DFT results

With r²SCAN, we obtain for rhombohedral Al₈MgCa₃ (space group R3m) a wavelength (dip in reflectance) of 570 nm and a reflectance (dip in reflectance) of 59 %.

Calculations on La2NiPt3P4 (space group P-4m2) with r²SCAN yield an electrons per atom (filled shells, La 5d) of 2.3, a band centre from the Fermi level (filled shells, La 5d) of -3.36 eV, an electrons per atom (filled shells, La 4f) of 0.2, a band centre from the Fermi level (filled shells, La 4f) of -2.22 eV, an electrons per atom (filled shells, Ni 3d) of 8.9 and a band centre from the Fermi level (filled shells, Ni 3d) of -1.67 eV.